DFT results

compound	experiment	functional	remark	result
SrS(100) contacted by Pd7Se2(001)	-	r²SCAN+rVV10 with HSE06 band edges	this method failed a lab check: a barrier's change between two metals on one substrate	electron injection barrier 1.71 eV; hole injection barrier 1.70 eV
LiNbO3(11-20) contacted by Au(111)	-	r²SCAN+rVV10 with HSE06 band edges	this method failed a lab check: a barrier's change between two metals on one substrate	electron injection barrier 1.20 eV; hole injection barrier 3.84 eV
GaGeTe(0001) contacted by TaB(111)	-	r²SCAN+rVV10 with HSE06 band edges	this method failed a lab check: a barrier's change between two metals on one substrate	electron injection barrier 0.186 eV; hole injection barrier 0.618 eV
Pt(111)–rutile-structured SiO2(110) interface	Pt on SiO2 (amorphous): Schottky barrier for electrons = 4.18 eV (film, 298 K, photoemission)	r²SCAN+rVV10 with HSE06 band edges	-	electron injection barrier 4.48 eV
CaTe(100) contacted by Pt(100)	-	r²SCAN+rVV10 with HSE06 band edges	this method failed a lab check: a barrier's change between two metals on one substrate	electron injection barrier 0.953 eV; hole injection barrier 1.07 eV
P63/mmc Nb2AlC(0001) on P3121 GaPO4(0001)	-	r²SCAN+rVV10 with HSE06 band edges	this method failed a lab check: a barrier's change between two metals on one substrate	electron injection barrier 1.50 eV; hole injection barrier 5.21 eV
ZnWO4(110) contacted by Ti3AlN(110)	-	r²SCAN+rVV10 with HSE06 band edges	this method failed a lab check: a barrier's change between two metals on one substrate	electron injection barrier 0.469 eV; hole injection barrier 3.88 eV
TlBr(110) contacted by Fe2B(101)	-	r²SCAN+rVV10 with HSE06 band edges	this method failed a lab check: a barrier's change between two metals on one substrate	electron injection barrier -0.0199 eV; hole injection barrier 1.87 eV
ZrC(100)/1L arsenene contact	-	r²SCAN+rVV10 with HSE06 band edges	this method failed a lab check: a barrier's change between two contacts, against spectra	electron injection barrier 0.606 eV; hole injection barrier 1.50 eV
I4/mmm TaNi2(112) on C2/m Al2O3(100)	-	r²SCAN+rVV10 with HSE06 band edges	this method failed a lab check: a barrier's change between two metals on one substrate	electron injection barrier 1.97 eV; hole injection barrier 4.67 eV
GaN/Nb0.8Er0.2O2.3 interface	-	r²SCAN with hybrid band edges	a learned potential made the glass; this method failed a lab check: barrier for electrons; 4f levels left out	electron injection barrier 1.03 eV
RbIO3(11-20) contacted by RhSi(110)	-	r²SCAN+rVV10 with HSE06 band edges	this method failed a lab check: a barrier's change between two metals on one substrate	electron injection barrier 0.327 eV; hole injection barrier 3.26 eV
cubic HfO2(111) contacted by LaSe(100)	-	r²SCAN+rVV10 with HSE06 band edges	this method failed a lab check: a barrier's change between two metals on one substrate	electron injection barrier 0.291 eV; hole injection barrier 5.14 eV
BeTe(110) contacted by AuSn4(110)	-	r²SCAN+rVV10 with HSE06 band edges	this method failed a lab check: a barrier's change between two metals on one substrate	electron injection barrier 1.53 eV; hole injection barrier 0.857 eV
Bi(0001) on MgF2(101) (rutile structure)	-	r²SCAN+rVV10 with HSE06 band edges	-	electron injection barrier 2.80 eV
K2Pt(111) contacted by TaIr3(111)	-	r²SCAN+rVV10 with HSE06 band edges	this method failed a lab check: a barrier's change between two metals on one substrate	electron injection barrier 0.182 eV; hole injection barrier 1.64 eV
Ca3PN(100) contacted by Mn2Au(001)	-	r²SCAN+rVV10 with HSE06 band edges	this method failed a lab check: a barrier's change between two metals on one substrate	electron injection barrier 1.04 eV; hole injection barrier 0.575 eV
MoSe2(0001) contacted by TiN(100)	-	r²SCAN+rVV10 with HSE06 band edges	this method failed a lab check: a barrier's change between two metals on one substrate	electron injection barrier 0.355 eV; hole injection barrier 1.05 eV
LaCuOSe(100) contacted by PtSe2(0001)	-	r²SCAN+rVV10 with HSE06 band edges	this method failed a lab check: a barrier's change between two metals on one substrate	electron injection barrier 2.09 eV; hole injection barrier 0.536 eV
Cu3PSe4(010) contacted by Ag(111)	-	r²SCAN+rVV10 with HSE06 band edges	this method failed a lab check: a barrier's change between two metals on one substrate	electron injection barrier 0.334 eV; hole injection barrier 0.738 eV
NaHoS2(10-14) contacted by ScPd3(100)	-	r²SCAN+rVV10 with HSE06 band edges	this method failed a lab check: a barrier's change between two metals on one substrate; 4f levels left out	electron injection barrier 0.736 eV; hole injection barrier 2.37 eV
CaCO3(0001) contacted by Ti(0001)	-	r²SCAN+rVV10 with HSE06 band edges	this method failed a lab check: a barrier's change between two metals on one substrate	electron injection barrier 1.81 eV; hole injection barrier 5.33 eV
InGaO3(11-20) contacted by Ta2B(001)	-	r²SCAN+rVV10 with HSE06 band edges	this method failed a lab check: a barrier's change between two metals on one substrate	electron injection barrier -0.140 eV; hole injection barrier 3.44 eV
Ni(111)–SrMoO4(001) interface	-	r²SCAN+rVV10 with HSE06 band edges	-	electron injection barrier 1.04 eV
Pb(111)–BaWO4(001) interface	-	r²SCAN+rVV10 with HSE06 band edges	-	electron injection barrier 1.94 eV
Si2N2O(100) contacted by PtCoO2(0001)	-	r²SCAN+rVV10 with HSE06 band edges	this method failed a lab check: a barrier's change between two metals on one substrate	electron injection barrier 4.44 eV; hole injection barrier 2.21 eV
Rh(100)/1L WS2 contact	-	r²SCAN+rVV10 with HSE06 band edges	this method failed a lab check: a barrier's change between two contacts, against spectra	electron injection barrier 0.969 eV; hole injection barrier 1.10 eV
4H-SiC/Y0.6Al0.4O1.29N0.14 interface	-	r²SCAN with hybrid band edges	a learned potential made the glass; this method failed a lab check: barrier for electrons	electron injection barrier 0.412 eV
CuScO2(10-10) contacted by In(101)	-	r²SCAN+rVV10 with HSE06 band edges	this method failed a lab check: a barrier's change between two metals on one substrate	electron injection barrier 1.59 eV; hole injection barrier 2.06 eV
Zr2Si on Si(001)	-	r²SCAN with HSE06 band edges	-	electron injection barrier 0.381 eV; hole injection barrier 0.738 eV
Pt(001)–LiF(001) interface	-	r²SCAN+rVV10 with HSE06 band edges	-	electron injection barrier 7.63 eV
I4/mmm TiAl3(001) on I-42m Cu2HgGeS4(001)	-	r²SCAN+rVV10 with HSE06 band edges	this method failed a lab check: a barrier's change between two metals on one substrate	electron injection barrier 0.553 eV; hole injection barrier 0.530 eV